PBEsol predicts that As substituting for Se (site 3 of 4) in monoclinic ZnCd5S2Se4 (space group Cm) (1 in 12) has a substitutional energy of 2.05 eV.
optPBE-vdW predicts that Ru substituting for Hf in tetragonal Ni2HfSi2 (space group I4/mmm) (1 in 5) has a substitutional energy of 2.81 eV.
r²SCAN+rVV10 gives Pt substituting for Ni in beta1-trinickel silicide (1 in 24) (remark: doubtful: it includes the strain energy of another functional's geometry) a substitutional energy of 0.16 eV.
r²SCAN-L predicts that Bi substituting for Te (4-fold site) in triclinic Hg3Cd3Se2Te4 (space group P1) (1 in 8) (remark: doubtful: it includes the strain energy of another functional's geometry) has a substitutional energy of 1.26 eV.
r²SCAN+D3(BJ)+SOC predicts that Na substituting for Zr in L12 Rh3Zr (1 in 8) (remark: doubtful) has a substitutional energy of 4.48 eV.
r2SCAN predicts that C substituting for N (site 2 of 4) in InGa3Al2N6 (space group Pmm2) (1 in 12) has a substitutional energy of 3.88 eV.
r²SCAN+rVV10 predicts that Pt substituting for Si (6-fold site) in benitoite-type BaSi4O9 (1 in 8) has a substitutional energy of 7.56 eV.
PBEsol gives Br substituting for S in orthorhombic ordered CdS0.25Te0.75 (space group Pmm2) (1 in 4) a substitutional energy of 0.50 eV.
r²SCAN+rVV10 predicts that Se substituting for S in CdI2-type silicon disulfide (space group P-3m1) (1 in 36) has a substitutional energy of 0.59 eV.
SevenNet-l3i5 (machine-learned potential) predicts that Fe substituting for Mn in Sc2TiMnSi2 (space group P-4m2) (1 in 4) has a substitutional energy of -0.19 eV.
PBEsol predicts that Ag substituting for Cu in chalcopyrite copper indium telluride (1 in 8) has a substitutional energy of 0.06 eV.
MACE-MPA-0 (machine-learned potential) gives Ir substituting for Pt in rhombohedral PtMg2Sr (space group R3m) (1 in 8) a substitutional energy of 1.21 eV.